crystal & symmetry & system & theory & remark & result \\
\hline
MnTl$_{12}$ & #204 & - & r²SCAN & - & density of states within about 0.4 eV of the Fermi level 0.517 states/eV per atom; spin polarisation near the Fermi level -9.35 %; shear modulus (Hill average) 5.05 GPa; Young's modulus (Hill average) 14.38 GPa; elastic constant C11 39.81 GPa; elastic constant C12 27.85 GPa \\
TaVSi$_2$SbP & #99 & - & WC & - & density of states within about 0.4 eV of the Fermi level 0.315 states/eV per atom \\
Sr$_2$N$_2$H & #15 & - & r²SCAN & - & density of states within about 0.4 eV of the Fermi level 0.386 states/eV per atom \\
CaMnRhAsP & #44 & - & r²SCAN & - & density of states within about 0.4 eV of the Fermi level 0.480 states/eV per atom; highest zone-centre vibration of the computed cell 427.3 cm⁻¹; energy of mixing from CaMnRhP2 and CaMnRhAs2 in the I-4m2 structure -2.952 meV/atom \\
Ga$_6$N$_2$P$_3$As & #156 & +1% (0001) biaxial strain & r²SCAN-L & - & density of states within about 0.4 eV of the Fermi level 0.054 states/eV per atom; energy relative to the unstrained cell 5.373 meV/atom; mean in-plane stress, positive in tension 2.006 GPa \\
CrHfAs$_2$ & #164 & - & N12 & - & density of states within about 0.4 eV of the Fermi level 0.559 states/eV per atom; largest spin moment on one atom 2.255 μB \\
Ti$_4$Rh$_3$Au$_5$ & #12 & - & rev-vdW-DF2 & - & density of states within about 0.4 eV of the Fermi level 1.048 states/eV per atom \\
Sc$_2$MnAgC & #123 & ε_[001] = +1%, uniaxial & GGA-PBEsol & - & density of states within about 0.4 eV of the Fermi level 0.712 states/eV per atom; highest zone-centre vibration of the computed cell 720.7 cm⁻¹; largest spin moment on one atom 2.177 μB; energy relative to the unstrained cell 0.980 meV/atom; uniaxial stress, positive in tension 2.310 GPa \\
CaMo$_2$O$_5$ & #11 & - & r²SCAN & - & density of states within about 0.4 eV of the Fermi level 0.405 states/eV per atom \\
Y$_2$CoPtC & #123 & - & HSE & - & density of states within about 0.4 eV of the Fermi level 0.349 states/eV per atom \\
Cd$_4$Sn$_2$SeTe$_5$ & #156 & - & LDA & - & density of states within about 0.4 eV of the Fermi level 0.234 states/eV per atom \\
Mg$_3$Y$_6$Cu$_2$Ni & #65 & - & r²SCAN+rVV10 & - & density of states within about 0.4 eV of the Fermi level 0.701 states/eV per atom; energy of mixing from MgY2Cu and MgY2Ni in the P4/mmm structure -4.190 meV/atom \\
MnFePtNi$_3$ & #99 & - & GGA-PBEsol & - & density of states within about 0.4 eV of the Fermi level 1.262 states/eV per atom; spin polarisation near the Fermi level -19.29 %; largest spin moment on one atom 3.228 μB \\
HfNiSi & Pnma & - & GGA-PBEsol & - & density of states within about 0.4 eV of the Fermi level 0.404 states/eV per atom; shear modulus (Hill average) 112.2 GPa; Young's modulus (Hill average) 280.4 GPa; Poisson's ratio (Hill average) 0.249; longitudinal speed of sound in a polycrystal 5.708 km/s; transverse speed of sound in a polycrystal 3.298 km/s \\
TiAl & #63 & - & WC & - & density of states within about 0.4 eV of the Fermi level 0.858 states/eV per atom \\
Zr$_8$Pt$_2$AgAu & #139 & - & r²SCAN & - & density of states within about 0.4 eV of the Fermi level 0.593 states/eV per atom; highest zone-centre vibration of the computed cell 232.7 cm⁻¹; energy of mixing from Zr4PtAg and Zr4PtAu in the P4/mmm structure -1.591 meV/atom \\
ScRhNi2 & P4/mmm & - & GAM & - & density of states within about 0.4 eV of the Fermi level 1.089 states/eV per atom; spin polarisation near the Fermi level -45.61 %; largest spin moment on one atom 0.497 μB \\
TaNiCo$_4$ & #216 & - & GGA-PBEsol & - & density of states within about 0.4 eV of the Fermi level 1.464 states/eV per atom; spin polarisation near the Fermi level -53.18 %; shear modulus (Hill average) 100.7 GPa; Young's modulus (Hill average) 264.8 GPa; elastic constant C11 370.2 GPa; elastic constant C12 172.6 GPa \\
MgLaAgGe$_2$ & #22 & - & OFR2 & - & density of states within about 0.4 eV of the Fermi level 0.432 states/eV per atom \\
PtAu$_4$ & #87 & - & HSE & doubtful & density of states within about 0.4 eV of the Fermi level 0.291 states/eV per atom \\
GaInNAs & #31 & - & HSE & - & density of states within about 0.4 eV of the Fermi level 0.017 states/eV per atom \\
TaNb$_2$Hg$_6$In$_3$ & #65 & with the lattice vectors of TaNb$_2$Au$_6$In$_3$ & GGA-PBEsol & - & density of states within about 0.4 eV of the Fermi level 0.632 states/eV per atom \\
In4SiGeS2Te4 & Amm2 & at 1.5 GPa & LDA & - & density of states within about 0.4 eV of the Fermi level 0.391 states/eV per atom \\
NbV$_3$Au$_4$ & #139 & - & PBEsol+SOC & - & density of states within about 0.4 eV of the Fermi level 1.262 states/eV per atom \\